Computed values

Within r2SCAN, tetragonal La4RhGe2 (space group I-42d, No. 122) is found to have a net spin moment of 0.00 μ_B/atom. Within r2SCAN, Fe5B (space group Cmcm) is found to have a formation energy of -0.10 eV/atom. trigonal CuScS2 (space group P3m1, No. 156) was studied in r2SCAN, where its density equals 3.96 g/cm3, its formation energy with respect to competing phases equals -30 meV/atom and its cohesive energy per atom equals 4.94 eV/atom. Sr2Fe4CP3 (space group Amm2) was studied in r2SCAN, where its density equals 5.07 g/cm3, its formation energy with respect to competing phases equals 106 meV/atom, its cohesive energy per atom equals 4.55 eV/atom and its Fermi-level density of states equals 0.32 per eV per atom.